PBEsol ΔSCF on r²SCAN geometries gives the mean line of the regular Ta atoms inside the electrode in a stack of a-HfO2 between two TaN(001) contacts (remark: one small model of the interface) a Ta 4f binding energy relative to gas-phase TaF5 (solid referenced to the Fermi level, gas to the vacuum level) of -11.33 eV.

r²SCAN ΔSCF gives a Ta atom (bonded to 6 N at 2.17 to 2.27 Å and 1 Ta at 2.71 Å; 2.3 Å into the electrode from the electrode's outer plane) in a stack of amorphous Al2O3 sandwiched between TaN(001) electrodes with 4.8 additional O atoms/nm² (remark: atoms' shifts narrowly missed their lab check; one small model of the interface; the stack has a lower, rebuilt form) a Ta 4f binding energy relative to gas-phase TaF5 (solid referenced to the Fermi level, gas to the vacuum level) of -12.09 eV and a ΔEB(Ta 4f) relative to the mean line inside the electrode of -0.35 eV.